compound, symmetry, method, energy of formation [eV per atom]
tetragonal AuIn4AlTe8, "P-42m, No. 111", PBEsol, -0.26